{"compound": "ordered Rb0.5Na0.5MgP", "space_group": "P4mm", "system": "neutral V(Na), 24-atom supercell, referenced to the pure elements", "method": "HSE", "remark": "doubtful: it includes the strain energy of another functional's geometry", "defect formation energy [eV]": 1.9}